compound & case & method & remark & reaction entropy ΔS_r (298 K, 1 bar) [J/(mol K)] \\
\hline
gas-phase reaction Ga(Me-amd)3 + H2O → Ga(OH)(Me-amd)2 + HMe-amd & Me-amd: N,N'-dimethylacetamidinato & PBE0-D3(BJ) & not checked against measurements & 48 \\